Computed values

- Na₂MnSnSTe₃ (Cm, monoclinic): DFT-HSE06 magnetization M 0.59 Bohr magnetons per atom
- ZrWO₄ (Cmmm, orthorhombic): MS2 density of states within about 0.2 eV of the Fermi energy 0.768 states/eV per atom
- GaPSe₄ (P4̄2c, tetragonal): HSE06+D3 (remark: without LO-TO splitting) highest Γ-point phonon frequency 465 cm^-1
- Ti₃Co₂Ga (P4/mmm, tetragonal): DFT-PBEsol formation energy from the elements -0.43 eV atom⁻¹
- Mg₃Cu₂In (P4/mmm, tetragonal): DFT-PBEsol volume per atom 17.5 Å³/atom
- CuAgAl2O4 (P-6m2), 1 + 1 superlattice: DFT-PBEsol static dielectric constant κ 10.1
- HfZr₃N₄ (Pmmm, orthorhombic): SOGGA11 calculated band gap 0.00 eV
- Ga3AlAsSb3 (P3m1): DFT-PBEsol C33 120.5 GPa, C44 25.38 GPa, Hill-averaged Poisson ratio 0.264, empirically predicted hardness HV 4.654 GPa, longitudinal acoustic velocity (polycrystalline average) 4.316 km/s, S-wave velocity of the polycrystalline material 2.444 km/s
- Cd₄Zn₂Al (I4/mmm, tetragonal), lattice fixed to that of Au₄Zn₂Al: vdW-DF-cx (remark: doubtful: it relaxed to a cell whose proportions differ from the given one's by over 8%) density of states within about 0.2 eV of the Fermi energy 0.308 states/eV per atom
- MgPd₂Al (Fm3̄m, cubic): MS2 volume per atom 14.7 Å³/atom
- MgZnS₂ (I4̄2d, tetragonal), at 4 GPa: r²SCAN+D3(BJ) mean high-frequency relative permittivity 4.531, long-wavelength index of refraction (isotropic average) 2.129, birefringence Δn (ne − no) 0.015
- Zn₂AlNO₂ (Cmc2₁, orthorhombic): MS1 hole conductivity effective mass (directional harmonic mean) 1.136 m_e
- GeSiO₄ (Cmmm, orthorhombic): DFT-PBEsol Voigt–Reuss–Hill shear modulus 167.0 GPa, Young's modulus E in the Hill approximation 413.4 GPa, Hill-averaged Poisson ratio 0.237, longitudinal acoustic velocity (polycrystalline average) 9.580 km/s, S-wave velocity of the polycrystalline material 5.621 km/s
- YNiHgGe₂ (I4̄m2, tetragonal), +2.25% biaxial strain parallel to (001): r²SCAN-L density of states within about 0.2 eV of the Fermi energy 0.283 states/eV per atom, elastic strain energy 6.855 meV per atom, avg. in-plane stress (+ = tension) 2.402 GPa
- AsPTe₃ (P2/m, monoclinic): PBEsol+D3 Voigt–Reuss–Hill shear modulus 29.36 GPa, Young's modulus E in the Hill approximation 73.48 GPa, ω_max(Γ) of the simulation cell 265.8 cm^-1, Hill-averaged Poisson ratio 0.252
- Cd6S5Se (P-3m1): DFT-HSE06 softest optical mode frequency at q = 0 (negative if unstable) 35.68 cm^-1
- LuRuIn5 (P4/mmm), on the lattice of LaRuIn5: HISS+SOC density of states within about 0.2 eV of the Fermi energy 0.295 states/eV per atom
- CdSnGeZnO₄ (Pm, monoclinic): PBE0+SOC volume per atom 14.8 Å³/atom
- LiTiPtIn (F-43m): RPA@r²SCAN formation energy from the elements -0.71 eV atom⁻¹
- zinc metagermanate (R32, rhombohedral), lattice fixed to that of ZnSnO₃: DFT-HSE06 calculated Eg^dir 2.782 eV
- MgPt₆Ag (Fm3̄m, cubic): EAM (force field) longitudinal acoustic velocity (polycrystalline average) 4.255 km/s, S-wave velocity of the polycrystalline material 1.835 km/s, Debye temperature ΘD from the average sound velocity 248.5 K
- InGaTe (P3m1, trigonal), +1% [0001] uniaxial strain: AM05 density of states within about 0.2 eV of the Fermi energy 0.330 states/eV per atom, average band velocity magnitude at EF 8.211 10⁵ m/s
- PbSTe (P6₃mc, hexagonal), lattice fixed to that of SnSTe: rVV10 avg. NN distance rNN 2.929 Å, Pb-site bond length averaged over the 6 nearest neighbours 3.022 Å
- YAg₄In (F4̄3m, cubic): revTPSS (remark: doubtful: the average over energy may be far from the value at the Fermi level itself, and can even change the other way) density of states within about 0.2 eV of the Fermi energy 0.149 states/eV per atom